Within HSEsol, Sn2AgSbSe4 (R-3m) is found to have a calculated band gap of 0.0 eV.

YCrS3 (Pnma) was studied in r2SCAN+rVV10, where its ρ_calc equals 4.18 g/cc and its atomisation energy per atom equals 5.20 eV per atom.

Within r²SCAN, Tc2CaBaO6 (P-62c) is found to have a net spin moment of 0.0 μB per atom.

Within HSE06, on r2SCAN's cells, RbCdBr3 (P4/mbm) is found to have a pressure coefficient of the HSE06 band gap of 125.4 meV per GPa and a V(dE_g/dV) from HSE06 of -3.54 eV.

OsRuK2O6 (Fm-3m) was studied in r²SCAN, where its ρ_calc equals 6.59 g/cc, its atomisation energy per atom equals 4.73 eV per atom and its N(EF) equals 0.29 per eV per atom.

FeMnSc (Imma) was studied in r²SCAN, where its formation enthalpy equals -0.1 eV per atom.

InHf3 (Pm-3n) was studied in r²SCAN, where its formation enthalpy equals -0.1 eV per atom.

Within r2SCAN+U, Mn4Y2Ca3O11 (P1) is found to have a largest site-resolved magnetic moment of 4.11 μ_B, a saturation magnetic polarisation Js of 0.00 T and an energy of the lowest non-ferromagnetic order relative to the ferromagnetic state of -13 meV per magnetic atom.

N3S4Br (P21/m) was studied in r2SCAN+D4, where its formation enthalpy equals 0.4 eV per atom.

AgTaS2 (P63mc) was studied in r²SCAN, where its average volume per atom equals 18 Å³ per atom.

When Mn2P2O7 (C2/m) is measured, the density is 3.71 g/cm³. thortveitite-type Mn2P2O7 (C2/m) was studied in r²SCAN, where its ρ_calc equals 3.74 g/cc and its atomisation energy per atom equals 5.35 eV per atom.

As measured, Bi2S3 (Pnma) has a density of 6.57 g/cm³ (bismuthinite, average for natural mineral samples). Within r2SCAN+D4, bismuthinite (Bi2S3) (Pnma) is found to have a ρ_calc of 6.75 g/cc and a signed distance to the hull of all other phases (positive above) of -83 meV/atom.

Within r²SCAN, BaB2O4 (P212121) is found to have a r2SCAN-calculated ε_inf of 2.69.

SnMn2S4 (Cmmm) (transition: Néel) was studied in r2SCAN fit to orders, where its paramagnetic Curie temperature θp by total-energy mapping of magnetic orders equals -462 K, its magnon bandwidth W from a fit to the energies of magnetic configurations equals 35 meV and its spin-wave velocity (total-energy mapping) equals 15.7 km/s.

Within optB86b-vdW, YF3 (P63/mmc) is found to have a net spin moment of 0.0 μB per atom.

Within r2SCAN+U+rVV10, Mn4NCl5 (C2/m) is found to have an average volume per atom of 19 Å³ per atom.